Task: estimate the PBEsol result for Al₂AsP (space group R3m, rhombohedral) (+1.5% biaxial strain in the (0001) plane).
Answer: energy relative to the unstrained structure 4.997 meV atom⁻¹ and mean in-plane stress σ_∥ (positive = tensile) 2.468 GPa

Task: estimate the Tersoff (force field) result for GeSi (space group Pmna, orthorhombic) (+4.5% shear strain between [100] and [010]).
Answer: energy relative to the unstrained structure 5.384 meV atom⁻¹ and τ_shear 1.792 GPa

Q: What does PET-OMAD-S (machine-learned potential) give for domeykite (AsCu₃) (-0.75% uniaxial strain along [001])?
A: The energy relative to the unstrained structure is 0.233 meV atom⁻¹ and the axial stress under uniaxial loading (tensile positive) is -0.741 GPa.

Q: What does WC give for BaF₆Ge (space group R3̄m, rhombohedral) (+2.4% biaxial strain in the (0001) plane, other dimensions held)?
A: The energy relative to the unstrained structure is 5.555 meV atom⁻¹ and the mean in-plane stress σ_∥ (positive = tensile) is 2.408 GPa.

Q: What does PET-OMat-S (machine-learned potential) give for CuMnSb (space group I4̄m2, tetragonal) (-3% uniaxial strain along [100])?
A: The energy relative to the unstrained structure is 3.965 meV atom⁻¹ and the axial stress under uniaxial loading (tensile positive) is -2.195 GPa.

Task: estimate the MACE-MPA-0 (machine-learned potential) result for BaO₆PbTi₂ (space group Pmm2, orthorhombic) (+4.5% shear strain between [001] and [010]) (remark: doubtful: it relaxed to a cell whose proportions differ from the given one's by over 8%).
Answer: energy relative to the unstrained structure 5.185 meV atom⁻¹ and τ_shear 2.668 GPa

Task: estimate the PBEsol result for Bi2Se (space group P-3m1) (+2.4% biaxial strain in the (10-10) plane, other dimensions held).
Answer: energy relative to the unstrained structure 10.41 meV atom⁻¹ and mean in-plane stress σ_∥ (positive = tensile) 2.131 GPa

Task: estimate the PBEsol result for zinc-blende AlP (space group F-43m) (-0.5% biaxial strain in the (110) plane).
Answer: energy relative to the unstrained structure 0.589 meV atom⁻¹ and mean in-plane stress σ_∥ (positive = tensile) -0.876 GPa

Q: What does PET-OMat-S (machine-learned potential) give for CdO₂Zn (space group P3m1, trigonal) (-1% biaxial strain in the (0001) plane)?
A: The energy relative to the unstrained structure is 1.342 meV atom⁻¹ and the mean in-plane stress σ_∥ (positive = tensile) is -1.483 GPa.

Q: What does PET-OMat-S (machine-learned potential) give for HfN₄VZr₂ (space group Pmm2, orthorhombic) (+2.4% uniaxial strain along [010])?
A: The energy relative to the unstrained structure is 8.463 meV atom⁻¹ and the axial stress under uniaxial loading (tensile positive) is 9.630 GPa.

Task: estimate the PET-OMat-S (machine-learned potential) result for Fe₃Ni₅ (space group Pmm2, orthorhombic) (+0.5% biaxial strain in the (001) plane).
Answer: energy relative to the unstrained structure 0.590 meV atom⁻¹ and mean in-plane stress σ_∥ (positive = tensile) 1.688 GPa

Q: What does SevenNet-0 (machine-learned potential) give for Fe₆NiPt (space group P4/mmm, tetragonal) (-1.5% uniaxial strain along [100], other dimensions held)?
A: The energy relative to the unstrained structure is 3.341 meV atom⁻¹ and the axial stress under uniaxial loading (tensile positive) is -5.921 GPa.